Computed values

Na$_4$BN$_2$(N$_3$) (space group No. 10) was studied in r2SCAN (remark: without LO-TO splitting), where its highest-frequency Γ mode without LO–TO splitting equals 2157 1/cm.

Within r2SCAN, ScAs2P3 (space group P21/m) is found to have a formation energy of -0.48 eV per atom.

Within r²SCAN+rVV10, AgSb$_2$Se$_3$Cl (space group No. 12) (remark: without LO-TO splitting) is found to have a highest-frequency Γ mode without LO–TO splitting of 238 1/cm.

Within PBEsol, shandite (Ni$_3$Pb$_2$S$_2$) is found to have a PBEsol orientation-averaged coefficient of linear thermal expansion α at 300 K in the full quasiharmonic approximation of 20.5 ppm/°C, a fraction of the positive thermal expansion canceled by negative-Grüneisen modes at 300 K (PBEsol) of 0.0 % and a mismatch of mean α$_L$(300 K) with 21 × 10⁻⁶ K⁻¹ (DFT-PBEsol) of 3.1 ppm/°C.